Ge monovacancy in the vicinity of the Si0.75Ge0.25(001)/SiO2 interface with Si0.75Ge0.25 epitaxially strained to Si, distance into Si0.75Ge0.25 from interface 2: 6.1 Å, first coordination shell of 1 Ge and 3 Si | hybrid DFT (HSE06) (remark: one site in one model) | net spin magnetic moment in charge state -2: 0.00 μB | shortest Si-Si distance across the vacancy in charge state -2: 2.65 Å
substrate-free ZrO2 film 6 cation layers thick, cut parallel to the (100) plane of the non-polar Pbcn crystal, reference cell for hkl: 5.0 × 5.6 × 5.2 Å, adsorbate loading per face: 1 H2O per 29 Å² | one-shot HSE06 on r2SCAN+rVV10 orbitals and geometries (remark: not checked against measurements; the Pbcn crystal isn't quite a minimum; the bare film is only metastable; sensitive to the arrangement of H) | ionization energy shift with respect to the bare film (referenced to the bulk band edge, average of both faces): -0.64 eV
C2H4 adsorbed on α-cristobalite SiO2(101) with 4.9 F per nm², coverage 0.61 per nm², intact | r2SCAN+rVV10 | E_def,surf: 0.01 eV | ΔE_def of the adsorbate: 0.00 eV | adsorbate-surface interaction energy E_int at the adsorbed geometry: -0.27 eV | nonlocal dispersion contribution to the adsorption energy: -0.14 eV | ΔE_ZPE on adsorption: 0.03 eV | highest harmonic wavenumber of the adsorbate: 3222 cm⁻¹
the aqueous cleavage of the Sn-O bond of Sn(OH)3-OSn(OH)3 (a cluster model of SnO2) by water, 3 further explicit waters, in pure water, hydrolysis | LC-ωPBE-D3(BJ)/SMD//B3LYP-D4 (remark: this method missed its lab check; includes the metal's uptake of water; the metal may hold too few waters; forms with a further bridge, which can be much lower, were left out) | free energy of the pre-reaction complex with respect to the isolated reactants at 25 °C: -91.3 kJ/mol | transition-state Gibbs energy with respect to the separated reactants (Sn–O scission, 25 °C): -43.3 kJ/mol | Gibbs free energy of the product complex relative to the separated reactants at 25 °C: -56.9 kJ/mol
gaseous SnMe3I, name: iodotrimethyltin | binary-encounter-Bethe (BEB) theory on Hartree-Fock orbitals with an ωB97M-V threshold (remark: this method missed its lab check) | peak total electron-impact ionisation cross-section: 18.4 Å²
GaAs, Ga on the As site adjacent to As on the Ga site, charge +1, spin 1/2, about Cs symmetry, nucleus: Ga with 4 As at 2.45 to 2.47 Å, 6.17 Å from the atom with the most spin, mean of 2 alike | r2SCAN on HSE06 geometries (remark: probably depends on the cell's size; sensitive to the k-mesh) | atomic spin population (Voronoi partitioning): 0.018 electrons
originally bare a-Al2O3 slab with 14.4 S atoms/nm² substituted on O sites, 1.11 nm² slab cell | r2SCAN+rVV10 (remark: a rebuilt layer, which a real surface needn't reach; one patch of a glass that a learned potential made; the slab may be too thin) | ΔV_vac relative to the unmodified surface, referenced to the bulk-like potential in the slab interior: 1.15 eV
c-Si (Fd-3m) at a substitutional Be doping level of 3.9×10²⁰ cm⁻³ (atomic fraction 0.781%), periodically repeated neutral dopants, lattice constants fixed at the undoped r2SCAN values | DFT (r2SCAN) (remark: the same calculation in HSE06 missed its lab check) | change in m_opt with SOC relative to without SOC (undoped host, RBA, matched hole density): 2 %
aqueous [WF5(OH)]⁻, octahedral, doublet | ωB97M-V/SMD//B3LYP-D4 with 12 explicit outer waters (remark: a species often fell apart among outer waters) | total intrinsic atomic orbital (IAO) charge on the outer waters: -0.14 e
vitreous La2Si2O7, one Kr atom, at rest in the lowest-energy site of one cell, centered 2.49 Å from the nearest atom of the pristine glass, shortest contact Kr–O 2.70 Å | r2SCAN+rVV10 (remark: a learned potential made the glass) | highest harmonic normal-mode frequency of the gas species with the glass network fixed: 160 cm⁻¹ | 2nd highest harmonic normal-mode frequency of the gas species with the glass network fixed: 140 cm⁻¹ | 3rd highest harmonic eigenfrequency of the guest with the glass immobilised: 110 cm⁻¹
product complex of the gas-phase ligand exchange MoO2F2 + Al(N(CH3)2)3 → MoO2(N(CH3)2)F + Al(N(CH3)2)2F, spin-zero state | ωB97M-V//ωB97X-D3(BJ) (remark: not checked against measurements) | 298 K enthalpy referenced to the isolated reactants: -265.8 kJ/mol
elementary step CH3CH(CH3)OH* → CH3C(CH3)OH* + H* on Cl-covered Rh(111) with 6.0 preadsorbed Cl atoms per nm², slab cell with a surface area of 1.01 nm² | r2SCAN+rVV10//rev-vdW-DF2 (remark: the same calculation in rev-vdW-DF2 missed its lab check on clean surfaces' barriers; the barrier may be too high, as the path starts above the reactants' lowest state; the barrier may be too low, as DFT didn't follow the whole path; any barrier to entering the layer is left out; the slab's lower magnetic state isn't used) | transition-state energy relative to the gas-phase reactant: 0.07 eV
SiH3CH3* dissociating into SiH2CH3* and H* on Ni/Si-terminated NiSi (111) precovered with 1.9 1-dimethylamino-2-propoxide per square nanometre, 1.54 nm² cell, dmap: 1-dimethylamino-2-propoxide | harmonic transition-state theory on rev-vdW-DF2 (remark: this method missed its lab check on clean surfaces' barriers; an adsorbed state may be short-lived; the layer has a lower arrangement that the search missed; the saddle has no imaginary mode on a rigid slab; the barrier may be too low, as DFT didn't follow the whole path) | decadic logarithm of the forward rate coefficient in s⁻¹ at 200 °C: 11.5 | decadic logarithm of the forward rate coefficient in s⁻¹ at 300 °C: 11.4 | decadic logarithm of the forward rate coefficient in s⁻¹ at 400 °C: 11.4
F/a-HfO2 at 6.7 F atoms nm⁻², Cl atom (in Cl5Si2; bonded to Si; one of 4 alike) of reacted Si2Cl6 (split into Cl5FSi2 (with F from the slab, on Hf) and Cl (on Hf)), adsorbed at a surface density of 0.84 × 10¹⁴ per cm² | r2SCAN+rVV10 (remark: one small patch, and a learned potential made the glass; the surface is metastable, as it has a lower form; other products may be lower) | bond distance R(Cl–Si): 2.04 Å | perpendicular height above the outermost heavy atom of the adsorbate-free substrate: 0.1 Å
interstitial F at the Σ3 (111)[1-10] symmetric tilt grain boundary in diamond-cubic Si, most stable interstitial site, charge +1, one solute atom per 1.16 nm² | DFT (r2SCAN) (remark: not checked against measurements; no finite-size charge correction) | energy change on moving the solute from an interstitial site in bulk Si to the segregation site: -0.08 eV
single Cu adatom on Al(111) with Bi in a quarter of its top layer | transition-state theory on RPBE (remark: not checked against measurements; the search for paths was incomplete; a lower route may have been missed; a lower site may have been missed; the adatom is metastable, as it's lower once it enters or rearranges the surface; the adatom is partly embedded, or the surface buckles under it; the added element's arrangement is assumed; the prefactor is assumed, and may be tenfold off) | rate constant k_hop(25 °C) per path, easiest direction: 1.8e+07 s⁻¹ | rate constant k_hop(100 °C) per path, easiest direction: 3e+08 s⁻¹ | rate constant k_hop(250 °C) per path, easiest direction: 7.7e+09 s⁻¹ | rate constant k_hop(400 °C) per path, easiest direction: 5e+10 s⁻¹
amorphous Ga-Zn-O with Ga:Zn = 1:1, Ga atom (bonded to 4 O; 3.99 Å from the defect) at an O vacancy holding one H (charge +1; as H on metal; the missing O was bonded to 3 Ga; nearest metals Ga at 1.9 Å, Ga at 2.4 Å, Ga at 2.8 Å, Zn at 2.9 Å and Zn at 3.4 Å) | HSE06 on r2SCAN geometries (remark: such values missed their lab check; a learned potential made the glass) | ⁷¹Ga quadrupolar coupling constant C_Q: 15.8 MHz
GaAlSb2 (P-4m2), Ni on Al's site, an ordered alloy | r2SCAN+rVV10 with HSE06 band edges (remark: spin-orbit coupling matters here, and is left out; less sure for a partly filled d or f shell; this method missed its lab check) | acceptor level (0/-) above Ev: 0.44 eV | acceptor level (0/-) below Ec: 0.66 eV
otherwise clean GaP(110), reaction CH3* → CH2* + H* (decomposition of an adsorbed fragment; the group's H moves to a surface P atom that is three or more bonds from its site, and its C atom bonds to a surface Ga atom that is two bonds from its site) at two bonded surface atoms (Ga-CH3 and P-H), 1.25 nm² cell | HSE06-D3(BJ)//r2SCAN+rVV10 (remark: not checked against measurements) | reaction energy: 2.23 eV | reaction energy (to the product, at the best site found): 1.32 eV
GaN, N-site P adjacent to Ga-site Be, charge 0, spin 1/2, about Cs symmetry, nucleus: Ga with 4 N at 1.94 to 1.95 Å, 4.77 Å from the atom with the most spin, mean of 2 alike | hybrid DFT (HSE06) (remark: the isotropic part lacks core polarization) | isotropic hf interaction constant a of ⁶⁹Ga: 15.1 MHz | b(⁶⁹Ga) (axial hf term, A∥ = a + 2b): 5.11 MHz
amorphous In-Ga-Zn-O (In:Ga:Zn = 1:3:6), Ga atom (bonded to 4 O; 3.98 Å from the defect) at an O vacancy holding one H (charge -1; as H on metal; the missing O was bonded to 2 Ga and 2 Zn; nearest metals Zn at 1.8 Å, Zn at 2.2 Å, Ga at 2.7 Å, Ga at 3.1 Å and Ga at 3.4 Å) | DFT (r2SCAN) (remark: such values missed their lab check; a learned potential made the glass; it may ionize in a larger cell; metals trap two of the electrons, and in HSE06 such forms are almost never as stable as charge +1) | ⁷¹Ga quadrupolar coupling constant C_Q: 17.0 MHz | quadrupolar asymmetry: 0.35
amorphous In-Ga-Zn-O (In:Ga:Zn = 1:2:1), Zn atom (bonded to 4 O; 2.51 Å from the defect) at interstitial H (charge +1; as a hydroxyl; nearest metals Ga at 2.5 Å, Zn at 2.5 Å, Zn at 2.6 Å, In at 2.8 Å and Ga at 3.0 Å) | DFT (r2SCAN) (remark: not checked against measurements; a learned potential made the glass; without the cell's charged background, about 0.2 eV higher per unit of positive charge; with the core hole its sign may differ) | initial-state Zn 1s core-level binding energy shift relative to the Zn average in the defect-free film: 0.14 eV | initial-state Zn 1s core-level shift (CLS) from the same atom's binding energy in the pristine structure: 0.07 eV
HfZrO4 (Pc), interstitial H adjacent to Zr-site Al, polar orthorhombic phase, Hf and Zr in alternate (001) planes, charge +1, spin 1/2, about C1 symmetry, nucleus: Hf with 7 O at 2.05 to 2.27 Å, 2.11 Å from the atom with the most spin | hybrid DFT (HSE06) (remark: a lower, rearranged state exists) | atomic spin population (Voronoi partitioning): -0.008 electrons | d contribution to the site's PAW-sphere spin magnetisation: -0.008 electrons
reactant complex of the gas-phase ligand exchange Ir(acac)(cod) + BCl3 → Ir(cod)Cl + BCl2OC(CH3)(CHC(CH3)(O)), singlet; acac: acetylacetonate, cod: 1,5-cyclooctadiene | ωB97X-D3(BJ) | distance between the B and O atoms that become bonded in the reaction: 3.21 Å | Mayer bond order (MBO) of the B–O bond created during the reaction: 0.00
reaction Al(C2H5)2(EtCp)* → Al(C2H5)2* + (EtCp)* on Al/Ir-terminated IrAl(110) | harmonic transition-state theory on rev-vdW-DF2 (remark: this method missed its lab check on barriers; an adsorbate's ring lies on the surface, and has nearly left its metal) | decadic logarithm of the forward rate coefficient in s⁻¹ at 200 °C: 5.9 | decadic logarithm of the forward rate coefficient in s⁻¹ at 300 °C: 7.2 | decadic logarithm of the forward rate coefficient in s⁻¹ at 400 °C: 8.2
AlP (F-43m) with Ge on 3.12% of the P sites (7.6×10²⁰ cm⁻³), periodic array of neutral dopants, at the undoped r2SCAN lattice, site symmetry -43m, no spin-orbit coupling | DFT (r2SCAN) (remark: not checked against measurements; another form is close in energy, and other methods may prefer it; its carriers are neither clearly free nor bound; the valence band edge is ill-defined) | computed mean energy of the majority-spin in-gap impurity band above the valence band maximum: 0.11 eV | computed bottom of the majority-spin impurity band in the band gap, measured from the valence band maximum: -0.04 eV | computed highest energy of the dopant-induced gap band in the majority spin channel with respect to the VBM: 0.25 eV | electron filling of the in-gap majority-spin dopant band: 99 % | proportion of the impurity-induced majority-spin gap states residing on germanium: 25 % | in-gap IB weight on the NN atoms of Ge (majority spin, ↑): 12 %
a Ga dangling bond (backed by three N) near the interface of SiO2 on the polar faces of Al0.25Ga0.75N, 0.6 Å into the Al0.25Ga0.75N from interface 1, the metal face, (0001), of Al0.25Ga0.75N against SiO2, total charge 0, reaction: among the atoms of Ga-H + H′2, a step that breaks Ga-H and H-H and forms Ga-O and H-H | HISS (remark: one path at one site in one model; the H2 is bound to the site; the products have a lower arrangement; not checked against measurements) | energy of the final state with respect to the neutral passivated site alone and a free H2 molecule: 0.23 eV
free-standing TiO2(100) (α-PbO2-type parent phase, Pbcn, No. 60, thickness of 6 cation layers), reference cell for hkl: 4.5 × 5.5 × 4.9 Å, adsorbate loading per face: 1 HF per 27 Å² | one-shot HSE06 on r2SCAN+rVV10 orbitals and geometries (remark: not checked against measurements; these methods wrongly put other TiO2 phases below rutile) | relative energy (bulk P42/mnm rutile plus free HF at 0 K taken as zero): 52.1 meV per cation | E_bulk(parent crystal) − E_bulk(rutile, P42/mnm): -8.7 meV per cation
reactant complex of the gas-phase protolysis Co(tmeda)Cl2 + CH3CH(CH3)OH → Co(CH3CH(CH3)O)(tmeda)Cl + HCl, quartet; tmeda: tetramethylethylenediamine | r2SCAN-D4//ωB97X-D3(BJ) (remark: not checked against measurements) | 298 K enthalpy referenced to the isolated reactants: -47.3 kJ/mol
bond cleavage in HCHO* to yield HCO* and H* on Ru(0001) with an acetylacetonate adlayer of 2.5 ligands nm⁻², 1.59 nm² cell, acac: acetylacetonate | rev-vdW-DF2 (remark: this method missed its lab check on clean surfaces' barriers) | forward activation barrier from the adsorbed reactant: 0.39 eV
zinc blende SiGe (F-43m), Si-site Ag, an ordered alloy, charge -2, spin 1/2, about C1 symmetry, nucleus: Ge with 4 Si at 2.40 to 2.41 Å, 3.89 Å from the atom with the most spin | hybrid DFT (HSE06) | atomic spin population (Voronoi partitioning): 0.032 electrons | atomic s spin population ρs (PAW sphere): 0.004 electrons | spin-up minus spin-down p occupation in the atom's PAW sphere: 0.016 electrons | d contribution to the site's PAW-sphere spin magnetisation: 0.001 electrons
amorphous In-Zn-O with In:Zn = 1:5, O atom (bonded to 4 Zn; 3.93 Å from the defect) at interstitial H (charge -1; as a hydroxyl; nearest metals Zn at 2.5 Å, Zn at 2.6 Å, Zn at 2.6 Å, Zn at 2.7 Å and In at 2.7 Å) | DFT (r2SCAN) (remark: not checked against measurements; a learned potential made the glass; it may ionize in a larger cell; metals trap two of the electrons, and in HSE06 such forms are almost never as stable as charge +1; includes a lasting rearrangement of the glass; without the cell's charged background, about 0.2 eV higher per unit of positive charge; with the core hole its sign may differ) | initial-state O 1s core-level binding energy shift relative to the O average in the defect-free film: 0.19 eV | initial-state O 1s core-level shift (CLS) from the same atom's binding energy in the pristine structure: -0.01 eV